First-principles data

gaseous GeCl2(OMe)⁺, singlet, cation of: dichloro(methoxo)germanium | ωB97X-D3(BJ) | shortest Ge-Cl distance (center to ligand): 2.036 Å | longest Ge-Cl distance (center to ligand): 2.047 Å | Ge-O distance: 1.683 Å | Cl-Ge-Cl angle: 121 degrees | smallest Cl-Ge-O angle: 117 degrees | largest Cl-Ge-O angle: 122 degrees